V_O+NH near the interface of amorphous HfO2 on amorphous In2O3, 1.3 Å into the amorphous In2O3 from interface 1; HISS (remark: one site in one model; a nearby site is lower; a lower state of another sort isn't counted; a lower structure may be missing; the passivant doesn't stay bonded at the defect; includes a wider rearrangement of the stack; not checked against measurements); passivation reaction energy (negative if exothermic) exchanging atoms with N2 molecules and H2 molecules, Fermi level at mid-gap of amorphous In2O3 -0.09 eV; energy of the passivation reaction with NH3 that releases H2 (negative = exothermic), E_F at midgap of amorphous In2O3 1.13 eV
an O vacancy with added NH near the interface of amorphous SiO2 on amorphous InGaZnO4, 1.2 Å into the amorphous InGaZnO4 from interface 2; HISS (remark: one site in one model; includes a wider rearrangement of the stack; a lower structure may be missing; not checked against measurements); passivation reaction energy (negative if exothermic) exchanging atoms with N2 molecules and H2 molecules, Fermi level at mid-gap of amorphous InGaZnO4 0.51 eV; energy of the passivation reaction with NH3 that releases H2 (negative = exothermic), E_F at midgap of amorphous InGaZnO4 1.73 eV
SiO2 on Si(001) (model 3), Si dangling bond (backed by three Si, a centre of the Pb family) with added NH2 near the interface, 0.9 Å into the Si from interface 1; hybrid DFT (HSE06) (remark: one site in one model; the site was built around H, so may be tight; a lower structure may be missing; not checked against measurements); passivation reaction energy (negative if exothermic) exchanging atoms with N2 molecules and H2 molecules (Fermi level at mid-gap of Si) -2.21 eV; reaction energy ΔE of defect + NH3 → passivated defect + 1/2 H2 (Fermi level at Si midgap, negative when exothermic) -1.10 eV
O vacancy with added NH near the interface of HfO2/SiO2 on Si0.75Ge0.25(001) strained to Si, 0.1 Å into the amorphous SiO2 from interface 1, the upper (001) face of Si0.75Ge0.25 against SiO2; DFT (r2SCAN) (remark: one site in one model; not checked against measurements); passivation reaction energy (negative if exothermic) exchanging atoms with N2 molecules and H2 molecules (Fermi level at mid-gap of Si0.75Ge0.25) -1.97 eV; passivation reaction energy (negative if exothermic) from NH3, releasing H2 (Fermi level at mid-gap of Si0.75Ge0.25) -0.98 eV